First-principles data

RPBE//r2SCAN+rVV10 predicts that the reaction SiH2(g) + H* → SiH3* (insertion in a surface bond) at a surface Si atom on Si(110) surface covered with adsorbed hydrogen (1.25 nm² supercell) (remark: not checked against measurements; a structure isn't fully relaxed) has an adsorption energy prior to reaction, negative for binding of -0.64 eV and a reaction energy from separated reactants to product of -2.28 eV.